DFT results

compound & space group & theory & remark & energy of mixing from TaTiCo6 and TaTiRu6 in the Pmm2 structure [meV/atom] \\
\hline
RuCo5TiTa & Pmm2, #25 & PBEsol & doubtful: the cell and its end members may not have kept one structure & 12.43 \\